Simulation summary

Cu$_{2}$B$_{2}$O$_{3}$I$_{2}$ (C2) was studied in r2SCAN, where its average volume per atom equals 18.8 Å3/atom.
Mg$_{2}$LuSbO$_{6}$ (R$\bar{3}$) was studied in r2SCAN, where its magnetic moment per atom equals 0.00 μB per atom.
Within r2SCAN+rVV10, Cd$_{2}$HgTe$_{3}$ (Cc) is found to have an average volume per atom of 34.7 Å3/atom.
V$_{5}$B$_{12}$ (C2/m) was studied in r2SCAN, where its magnetic moment per atom equals 0.00 μB per atom.
Au$_{2}$Rh$_{2}$NbTi$_{2}$ (I4/mmm) was studied in r2SCAN, where its shear modulus equals 54 GPa and its elastic modulus equals 148 GPa.
Within r2SCAN, CdPtO3 (Pnma) is found to have a computed VBM–CBM gap of 0.83 eV.
The (10$\bar{1}$) surface plane of Hf$_{6}$N$_{5}$ (C2/m) was studied in r2SCAN, where its E$_{vac}$ − E$_{F}$ equals 2.70 eV.
Te4O9 (R-3) was studied in r2SCAN+D4, where its magnetic moment per atom equals 0.00 μB per atom.